{"compound": "Co7Ir", "space_group": "Fm-3m", "method": "r²SCAN", "one-dimensional r.m.s. amplitude of vibration of cobalt atoms at 0 K [Å]": 0.039, "one-dimensional r.m.s. amplitude of vibration of iridium atoms at 0 K [Å]": 0.026}
{"compound": "CaNb2O6", "space_group": "C2/m", "method": "r²SCAN", "one-dimensional r.m.s. amplitude of vibration of calcium atoms at 0 K [Å]": 0.051, "one-dimensional r.m.s. amplitude of vibration of niobium atoms at 0 K [Å]": 0.033, "one-dimensional r.m.s. amplitude of vibration of oxygen atoms at 0 K [Å]": 0.059}